Computed values

At the phonons alone in PBEsol, at 300 K level, orthorhombic Ca2InN [Cmcm] shows an electron mean free path at room temperature of 4.2 nm. At the r2SCAN level, cubic AuIrTa6 [Pm-3] shows a volume of 17.3 Å3/atom. At the Boltzmann equation in r2SCAN level, monoclinic Ga2O4Sr [P2_1/m] shows a r2SCAN BTE coherent share of κ_lat at room temperature of 5.04 %, a max-to-min anisotropy ratio of the phonon thermal conductivity at room temperature from r²SCAN BTE calculations of 1.62, a minimum over directions of the r2SCAN lattice thermal conductivity (LTC) at room temperature of 6.69 W/m-K, a mean phonon Γ/ω at room temperature (r2SCAN BTE) of 2.25 % and a direction-averaged lattice contribution to the thermal conductivity at room temperature from Boltzmann transport theory at the r2SCAN level of 8.77 W/m-K. At the r2SCAN level, orthorhombic Ta4TiW3 [Pmmm] shows an E_f of -0.06 eV atom⁻¹. At the r2SCAN+rVV10 level, the (10-12) surface of CaMg2As2 [P-3m1] shows a specific surface energy of 0.92 J/m². According to r2SCAN, trigonal LaLi3Sb2 [P-3m1] has a r2SCAN phonon thermal conductivity in the a direction at room temperature from Boltzmann transport theory of 3.96 W/m-K, a lattice contribution to the thermal conductivity along b at room temperature (Boltzmann transport, r2SCAN meta-GGA) of 3.96 W/m-K, a phonon thermal conductivity along the c axis at room temperature from r2SCAN Boltzmann transport calculations of 3.19 W/m-K, a thermal-conductivity-weighted median phonon mean free path at room temperature from r2SCAN BTE calculations of 38.9 nm, an average lattice thermal conductivity κL at room temperature without isotope scattering (Boltzmann transport equation, r2SCAN) of 3.73 W/m-K and a four-phonon contribution to the total scattering rate of heat-carrying phonons at room temperature (BTE, r2SCAN) of 19.3 %. At the r2SCAN+U level, monoclinic Cu2O7Sr4 [C2/m] shows an E_f of -2.08 eV atom⁻¹. According to r2SCAN, tetragonal Ge2Mn [I4/mcm] has an E_f of 0.07 eV atom⁻¹.